{"formula": "Sn2CuZnP3Sb", "sg": "P1, triclinic", "xc": "r2SCAN", "density of electronic states g(E) within roughly 0.2 eV on either side of the Fermi level [states/eV per atom]": 0.365}
{"formula": "Sc2SiTe", "sg": "R3m", "case": "on the lattice of Sc2GeTe", "xc": "MS0", "density of electronic states g(E) within roughly 0.2 eV on either side of the Fermi level [states/eV per atom]": 0.195, "⟨v_F⟩ [10⁵ m/s]": 4.288}
{"formula": "PbSiGe2", "sg": "Pmm2", "case": "on the lattice of SnSiGe2", "xc": "GAM", "density of electronic states g(E) within roughly 0.2 eV on either side of the Fermi level [states/eV per atom]": 0.058}
{"formula": "TiIrRhIn", "sg": "I-4m2", "xc": "r2SCAN", "density of electronic states g(E) within roughly 0.2 eV on either side of the Fermi level [states/eV per atom]": 0.285, "⟨v_F⟩ [10⁵ m/s]": 6.553}
{"formula": "AlAu3", "sg": "P4/mmm, tetragonal", "xc": "optPBE-vdW", "density of electronic states g(E) within roughly 0.2 eV on either side of the Fermi level [states/eV per atom]": 0.344}
{"formula": "CuNiRuTa", "sg": "Pmmm, orthorhombic", "case": "cell parameters taken from TaRuPtCu", "xc": "AM05", "density of electronic states g(E) within roughly 0.2 eV on either side of the Fermi level [states/eV per atom]": 0.252, "largest local spin magnetic moment μ_spin [Bohr magnetons]": 0.000}
{"formula": "Ga5ZnY", "sg": "P4/mmm, tetragonal", "xc": "WC", "density of electronic states g(E) within roughly 0.2 eV on either side of the Fermi level [states/eV per atom]": 0.307}
{"formula": "Pt3W", "sg": "P4/mmm, tetragonal", "xc": "r2SCAN", "density of electronic states g(E) within roughly 0.2 eV on either side of the Fermi level [states/eV per atom]": 0.722, "⟨v_F⟩ [10⁵ m/s]": 5.449, "polarization-averaged intraband plasma energy [eV]": 6.970, "in-plane Drude plasma frequency [eV]": 7.723, "c-axis unscreened plasma energy [eV]": 5.143, "product of resistivity and electron mean free path, averaged over directions [10⁻¹⁶ Ω m²]": 6.773}
{"formula": "MnP-type NiGe", "case": "+0.8% isotropic strain within the (010) plane", "xc": "AM05", "density of electronic states g(E) within roughly 0.2 eV on either side of the Fermi level [states/eV per atom]": 0.304, "energy difference ΔE with respect to the unstrained lattice [meV/atom]": 0.446, "half-trace of the in-plane stress tensor (compression negative) [GPa]": 0.694}
{"formula": "ScZrP2", "sg": "I41/amd", "xc": "MVS", "density of electronic states g(E) within roughly 0.2 eV on either side of the Fermi level [states/eV per atom]": 0.327}
{"formula": "Mn3N", "sg": "P-6m2, hexagonal", "xc": "PBEsol", "density of electronic states g(E) within roughly 0.2 eV on either side of the Fermi level [states/eV per atom]": 0.666, "⟨v_F⟩ [10⁵ m/s]": 3.420}
{"formula": "GaOs", "sg": "Pm-3m, cubic", "xc": "HSE06", "density of electronic states g(E) within roughly 0.2 eV on either side of the Fermi level [states/eV per atom]": 0.618, "⟨v_F⟩ [10⁵ m/s]": 7.216}
{"formula": "Rh2LaP2", "sg": "I4/mmm, tetragonal", "xc": "HSEsol", "density of electronic states g(E) within roughly 0.2 eV on either side of the Fermi level [states/eV per atom]": 0.555}
{"formula": "Ir5Re", "sg": "Cmmm, orthorhombic", "case": "+3% isotropic strain within the (001) plane", "xc": "HSEsol", "density of electronic states g(E) within roughly 0.2 eV on either side of the Fermi level [states/eV per atom]": 0.587, "energy difference ΔE with respect to the unstrained lattice [meV/atom]": 55.03, "half-trace of the in-plane stress tensor (compression negative) [GPa]": 19.84}
{"formula": "TaPd2", "sg": "Cmcm", "case": "-0.8% biaxial strain in the (001) plane", "xc": "r²SCAN-L", "density of electronic states g(E) within roughly 0.2 eV on either side of the Fermi level [states/eV per atom]": 0.510}
{"formula": "Au3Ni", "sg": "I4/mmm, tetragonal", "xc": "HSE06", "density of electronic states g(E) within roughly 0.2 eV on either side of the Fermi level [states/eV per atom]": 0.341, "⟨v_F⟩ [10⁵ m/s]": 9.137}
{"formula": "Au2InSb", "sg": "R-3m, rhombohedral", "xc": "HSE06", "density of electronic states g(E) within roughly 0.2 eV on either side of the Fermi level [states/eV per atom]": 0.387, "⟨v_F⟩ [10⁵ m/s]": 12.26}
{"formula": "Ni3Ag3Sn2", "sg": "P-6m2", "xc": "WC", "density of electronic states g(E) within roughly 0.2 eV on either side of the Fermi level [states/eV per atom]": 0.615}
{"formula": "δ-HfN", "case": "+1% isotropic strain within the (111) plane", "xc": "HSE06", "density of electronic states g(E) within roughly 0.2 eV on either side of the Fermi level [states/eV per atom]": 0.265, "⟨v_F⟩ [10⁵ m/s]": 12.26, "energy difference ΔE with respect to the unstrained lattice [meV/atom]": 3.215, "half-trace of the in-plane stress tensor (compression negative) [GPa]": 4.642}
{"formula": "CuRh2", "sg": "I4/mmm, tetragonal", "xc": "WC+SOC", "density of electronic states g(E) within roughly 0.2 eV on either side of the Fermi level [states/eV per atom]": 1.428, "⟨v_F⟩ [10⁵ m/s]": 3.088}
{"formula": "InAl2Co4Mn", "sg": "Pmmm, orthorhombic", "xc": "LDA", "density of electronic states g(E) within roughly 0.2 eV on either side of the Fermi level [states/eV per atom]": 0.572, "electron spin polarization in an energy window around E_F [%]": 46.27, "largest local spin magnetic moment μ_spin [Bohr magnetons]": 3.006}
{"formula": "BiGd2O2", "sg": "I4/mmm, tetragonal", "case": "+2% biaxial strain in (001), no Poisson relaxation", "xc": "SCAN+rVV10", "density of electronic states g(E) within roughly 0.2 eV on either side of the Fermi level [states/eV per atom]": 0.126, "electron spin polarization in an energy window around E_F [%]": -2.46, "largest local spin magnetic moment μ_spin [Bohr magnetons]": 6.841}
{"formula": "Pd2LaCaAs2", "sg": "P-3m1, trigonal", "case": "[11-20] axis strained uniaxially by +1.2%", "xc": "PBEsol", "density of electronic states g(E) within roughly 0.2 eV on either side of the Fermi level [states/eV per atom]": 0.333, "energy difference ΔE with respect to the unstrained lattice [meV/atom]": 0.825, "uniaxial stress σ (positive in tension) [GPa]": 1.135}
{"formula": "ZnAu", "sg": "P-6m2, hexagonal", "xc": "PBEsol", "density of electronic states g(E) within roughly 0.2 eV on either side of the Fermi level [states/eV per atom]": 0.385}